Calculated properties

At the r2SCAN+rVV10 level, InSeO₃Cl in #61 shows an E_exf per unit area of 17.2 meV/Å², an exfoliation energy of 36 meV per atom, an IE (monolayer) of 7.71 eV, a single-layer electron affinity of 3.44 eV and a vertical distance between the top and bottom atoms of a layer of 6.69 Å.

At the r2SCAN+rVV10 level, SnInF₃ in #63 shows an E_exf per unit area of 18.6 meV/Å², an exfoliation energy of 49 meV per atom, an IE (monolayer) of 5.46 eV and a single-layer electron affinity of 2.25 eV.

According to r2SCAN+rVV10, IrSrBa₂ in #71 has an E_exf per unit area of 29.9 meV/Å², an exfoliation energy of 203 meV per atom, a Fermi-level DOS of the isolated layer of 0.32 per eV per atom, a work function W of the 2D sheet of 2.22 eV and a vertical distance between the top and bottom atoms of a layer of 4.00 Å.

At the r2SCAN+rVV10 level, CH₃N₅OZn in #57 shows an E_exf per unit area of 30.3 meV/Å², an exfoliation energy of 46 meV per atom, an IE (monolayer) of 5.16 eV and a single-layer electron affinity of 1.17 eV.

According to r2SCAN+rVV10, VPd₃Te₈ in #12 has an E_exf per unit area of 34.7 meV/Å², an exfoliation energy of 161 meV per atom, an exfoliation energy relative to a lower-energy bulk stacking of 35.3 meV/Å², a Fermi-level DOS of the isolated layer of 0.49 per eV per atom and a work function W of the 2D sheet of 4.90 eV.

At the r2SCAN+rVV10 level, CoTeS in P3m1 shows an E_exf per unit area of 33.1 meV/Å², an exfoliation energy of 116 meV per atom, a Fermi-level DOS of the isolated layer of 0.36 per eV per atom, a vacuum level difference between the two sides of the monolayer of 1.34 eV and a vertical distance between the top and bottom atoms of a layer of 2.85 Å.

According to r2SCAN+rVV10, Ta₂CuF₁₂ in #2 has an E_exf per unit area of 17.7 meV/Å², an exfoliation energy of 28 meV per atom and an IE (monolayer) of 8.37 eV.

At the r2SCAN+rVV10 level, Cd₃CuCl₈ in #12 shows an E_exf per unit area of 12.5 meV/Å², an exfoliation energy of 51 meV per atom, an IE (monolayer) of 7.35 eV and a single-layer electron affinity of 6.70 eV.

At the r2SCAN+rVV10 level, Li2HfBr6 in P-31m shows an E_exf per unit area of 11.9 meV/Å², an exfoliation energy of 50 meV per atom and an exfoliation energy relative to a lower-energy bulk stacking of 12.1 meV/Å².

According to r2SCAN+rVV10, Nb2PtS6 in C2/m has an E_exf per unit area of 23.1 meV/Å², an exfoliation energy of 77 meV per atom, a Fermi-level DOS of the isolated layer of 0.13 per eV per atom, a band overlap energy of an isolated layer of 0.51 eV and a work function W of the 2D sheet of 5.74 eV.

At the r2SCAN+rVV10 level, La₄N₃ in #166 shows an E_exf per unit area of 95.4 meV/Å², an exfoliation energy of 164 meV per atom, a Fermi-level DOS of the isolated layer of 0.75 per eV per atom, a work function W of the 2D sheet of 3.82 eV and a vertical distance between the top and bottom atoms of a layer of 8.81 Å.

At the r2SCAN+rVV10 level, UH₂Br in #166 shows an E_exf per unit area of 15.6 meV/Å², an exfoliation energy of 25 meV per atom and an IE (monolayer) of 4.15 eV.

At the r2SCAN+rVV10 level, PtBr2 in P21/c shows an E_exf per unit area of 22.2 meV/Å², an exfoliation energy of 101 meV per atom and an IE (monolayer) of 6.19 eV.

According to r2SCAN+rVV10, BTe in #166 has an E_exf per unit area of 17.6 meV/Å², an exfoliation energy of 49 meV per atom and an IE (monolayer) of 5.11 eV.

According to r2SCAN+rVV10, IrNiTe₄ in #10 has an E_exf per unit area of 40.9 meV/Å², an exfoliation energy of 181 meV per atom, a Fermi-level DOS of the isolated layer of 0.47 per eV per atom, a work function W of the 2D sheet of 4.97 eV and a vertical distance between the top and bottom atoms of a layer of 2.92 Å.

According to r2SCAN+rVV10, CuZnO₃H₃Cl in #11 has an E_exf per unit area of 36.7 meV/Å², an exfoliation energy of 71 meV per atom, an IE (monolayer) of 5.48 eV and a single-layer electron affinity of 3.95 eV.